DFT results

| compound | symmetry | case | method | remark | result |
|---|---|---|---|---|---|
| amorphous Al2O3 with 7.2 OH per nm² | - | reaction [C2H2N3]H* + MoCl5 → [C2H2N3]MoCl4* + HCl at a full inhibitor layer of 1,2,4-triazole (bound by triazole + OH* → C2H2N3* + H2O; 2.7 per nm²), 1.11 nm² cell | rev-vdW-DF2//r²SCAN+rVV10 | not checked against measurements; one patch of a glass that a learned potential made; the slab has a lower form | transition-state energy (relative to the separated reactants) 1.25 eV; activation barrier (from the adsorbed state) 2.78 eV; reaction energy (from the separated reactants to the separated products) 0.93 eV |
| pristine Ir(111) | - | Si atom (in Cl2Si; bonded to 2 Cl, and to 3 Ir of the surface) of reacted Si2Cl6 (split into Cl2Si (on Ir), Cl3Si (on Ir) and Cl (on Ir)), adsorption density 0.98 nm⁻² | RPBE ΔSCF on r²SCAN+rVV10 geometries | not checked against measurements; other products may be lower | core-level Si 2p3/2 binding-energy shift (relative to Si bonded to 3 Cl and Si in gaseous Si2Cl6, after adding the adsorbate-free surface's work function) -3.17 eV |
| ReAl₁₂ | Im3̄, no. 204 | r2SCAN-optimized geometry | LAK + Boltzmann transport with a constant mean free path | the same calculation in r2SCAN missed its lab check | apparent carrier density from the size of the mean Hall coefficient at 295 K 0.667 ×10²² cm⁻³; Hall mobility at 295 K per nm of mean free path 3.92 cm²/(V s) |
| Ru | P6₃/mmc, no. 194 | (011̄4)-oriented surface, unreconstructed (0001) vicinal | DFT-PBEsol | not checked against measurements | surface energy 3.50 J/m2 |
| the aqueous oxidation of the Ge-H bond of Ge(OH)3-H by HO2⁻ | - | 3 further explicit waters, etchant at 1 mol/L, multistep oxidation | LC-ωPBE-D3(BJ)/SMD//B3LYP-D4 | this method missed its lab check | Gibbs energy of the reactant complex relative to the separated reactants (25 °C) -0.9 kJ/mol; Gibbs energy of the first transition state relative to the separated reactants (Ge-O forms, 25 °C) 24.5 kJ/mol; Gibbs energy of the intermediate relative to the separated reactants (adduct, 25 °C) 7.0 kJ/mol; Gibbs energy of the second transition state relative to the separated reactants (H-O forms, Ge-H breaks and O-O breaks, 25 °C) 121.3 kJ/mol; Gibbs energy of the product complex relative to the separated reactants (25 °C) -371.6 kJ/mol |
| reaction TiCl* → Ti* + Cl* on Si/Ti-terminated C54-TiSi2(131) (axes a < b < c) | - | - | harmonic transition-state theory on rev-vdW-DF2 | this method missed its lab check on barriers | log10 of the forward rate constant in s⁻¹ (200 °C) 3.6; log10 of the forward rate constant in s⁻¹ (300 °C) 5.2; log10 of the forward rate constant in s⁻¹ (400 °C) 6.2; log10 of the backward rate constant in s⁻¹ (300 °C, per site at unit coverages) 10.5 |
| isolated system of one neutral nickel atom and one neutral zirconium atom | - | lowest-energy state found, with respect to the isolated atoms | scalar-relativistic CCSD(T) | not checked against measurements; less sure, as one determinant describes the pair poorly | interaction energy (0.9 Å apart) 173.2 eV; interaction energy (1 Å apart) 103.1 eV; interaction energy (1.1 Å apart) 61.86 eV; interaction energy (2 Å apart) -2.307 eV |
| a 6-atom Ag cluster on 4H-SiC(0001), with one H on each top Si atom | - | unreacted with the surface | DFT-PBEsol | the same calculation in r2SCAN+rVV10 missed its lab check; a larger cell may hold a lower, longer shape | energy of the heaped or upright form less the flat-lying form -0.08 eV |
| Ta(CH₃O)₅(NH₃) adsorbed on the N-terminated (101̄1) surface of ε-TaN | - | - | rev-vdW-DF2 | - | shortest bond from adsorbate Ta to surface N 2.20 Å; shortest bond from adsorbate Ta to surface Ta 3.00 Å; shortest bond from adsorbate O to surface Ta 2.00 Å; longest Ta-O bond length within the adsorbate 2.40 Å; longest C-O bond length within the adsorbate 1.44 Å; Ta-N bond length within the adsorbate 2.34 Å |
| InGaZnO₄ in a low-density amorphous state at 5.24 g/cm³ | - | O atom (bonded to 1 In, 2 Ga and 1 Zn; 3.69 Å from the defect) at an O vacancy (charge 0; the missing O was bonded to 1 Ga and 2 Zn; nearest metals Zn at 1.4 Å, Zn at 1.6 Å, Ga at 1.6 Å, Zn at 3.5 Å and Ga at 3.6 Å) | DFT-r2SCAN | such values missed their lab check; a learned potential made the glass | quadrupole coupling C_Q of ¹⁷O 3.85 MHz; field-gradient asymmetry η 0.59 |
| aqueous conversion of [MoOF4(H2O)]⁻ (distorted octahedral, doublet) to [MoOF4]⁻ (square pyramidal, doublet) | - | atom balance closed with H2O(liq) | r²SCAN-D4/SMD//B3LYP-D4 with no outer waters | not checked against measurements | standard Gibbs energy change at 25 °C 4.8 kJ/mol |
| an adatom of Ni on free-standing monolayer 2H-MoSe2 | - | - | DFT-HSE06 | - | most stable charge with Fermi level in mid gap 0.00 e; highest stable charge 1 e; lowest stable charge 0.00 e |
| *Mo(N(CH₃)₂)4 → *Mo(CH₃NCH₂)(N(CH₃)₂)3 + *H over Si/Mo(110) (Si precoverage 11.4 atoms/nm²) | - | A = 1.75 nm² | harmonic transition-state theory on optB88-vdW//rev-vdW-DF2 | the same calculation in rev-vdW-DF2 missed its lab check on clean surfaces' barriers; may be too fast, as any rise to the separated fragments isn't counted | log10 of the reaction probability per collision from the gas (300 °C) 0.0 |
| Ti2N | P42/mnm | interstitial O, under 1 bar of O2, if no compound forms | r²SCAN+rVV10 on rescaled r²SCAN geometries | not checked against measurements; beyond the dilute limit, so only a formal value | log10 of the solubility in O atoms per host atom (100 °C) 55.3; log10 of the solubility in O atoms per host atom (400 °C) 28.5; log10 of the solubility in O atoms per host atom (800 °C) 16.2 |
| (0001)-oriented LaF₃ surface | - | ligand transfer F* + Hacac → acac* + HF, which hands acac to a top La atom (originally bonded to 9 F), cell area 1.33 nm² | RPBE//r²SCAN+rVV10 | not checked against measurements; other bonds change too; the product has a lower form | reaction energy (from the separated reactants to the separated products) 1.32 eV; desorption energy of the gaseous product 0.78 eV |
| layered hexagonal polymorph of AlN (kept unbuckled) with zinc on 18.8% of the metal sites and 6.25% of the nitrogen sites vacant for charge balance | - | zero pressure, one Al₃₉Zn₉N₄₅ SQS | HSE06 on r²SCAN+rVV10 geometries | not checked against measurements | energy relative to the wurtzite phase 174.8 meV per formula unit |
| elementary step CH₃CH₂CH₂* + * → CH₃CHCH₂* + H* on Al₃Ta(110) with Al termination | - | - | optB88-vdW//rev-vdW-DF2 | the same calculation in rev-vdW-DF2 missed its lab check | activation barrier from the adsorbed reactant 1.08 eV |
| AlN with 16.7% cation-site Yb doping in the layered-hexagonal (h-BN-type) phase, layers held planar | - | zero pressure, one Al₄₀Yb₈N₄₈ SQS | DFT-PBEsol | not checked against measurements | energy relative to the wurtzite phase 172.7 meV per formula unit |
| formation of Rh(SiH₃)₂Cl(CO)₂ from RhCl(CO)₂ and Si₂H₆ by gas-phase oxidative addition | - | - | ωB97M-V//ωB97X-D3(BJ) | this method missed its lab check on activation energies | activation enthalpy at 298 K (from separated reactants, singlet path) -74.0 kJ/mol |
| aqueous cleavage of the Al-O bond of [AlF2(H2O)3-OH2]⁺ by water | - | aqua ligand exchange, in pure water, 3 extra water molecules treated explicitly | ωB97M-V/SMD//B3LYP-D4 | this method missed its lab check | electronic energy of the reactant complex relative to the separated reactants -64.4 kJ/mol; electronic energy of the transition state relative to the separated reactants (Al-O breaks) -27.8 kJ/mol; electronic energy of the product complex relative to the separated reactants -64.5 kJ/mol |
| the product complex of the gas-phase ligand exchange IrF6 + SiH2Cl2 → IrClF5 + SiH2ClF | - | quartet | PW6B95-D3(BJ)//ωB97X-D3(BJ) | not checked against measurements; strong spin-orbit coupling is left out | enthalpy at 298 K relative to the separated reactants -86.8 kJ/mol |
| NiCuSb₂ | P3̄m1, no. 164 | r2SCAN-optimized geometry | LAK + Boltzmann transport with a constant mean free path | the same calculation in r2SCAN missed its lab check; the mean Hall coefficient's sign depends on the scattering that is assumed | ordinary weak-field Hall coefficient at 295 K (negative if electron-like) (field along a) 1.43 ×10⁻¹⁰ m³/C; ordinary weak-field Hall coefficient at 295 K (negative if electron-like) (field along c) 1.57 ×10⁻¹⁰ m³/C; ordinary weak-field Hall coefficient at 295 K (negative if electron-like) (averaged over directions) 1.48 ×10⁻¹⁰ m³/C |
| polar orthorhombic (Pca21) Hf0.5Zr0.5O2 with Zn on 3.12% of the cation sites and compensating vacancies on 1.56% of the O sites | - | (111) film at -2% biaxial strain, one quasi-random Zr16Hf15ZnO63 cell | DFT (LDA) | not checked against measurements | mean static permittivity (at fixed strain) 22.4; static permittivity normal to the film (at fixed strain) 23.4; mean optical permittivity 5.30; static permittivity along the long axis a (at fixed strain) 19.2; static permittivity along b (at fixed strain) 23.4; static permittivity along the polar axis c (at fixed strain) 24.6 |
| OsF₄⁻ formation from gaseous OsOF₄ by electron-induced ion-pair dissociation with loss of O⁺ | - | - | B2GP-PLYP-D3(BJ)//ωB97X-D3(BJ) | not checked against measurements | thermochemical threshold energy at 0 K 14.71 eV |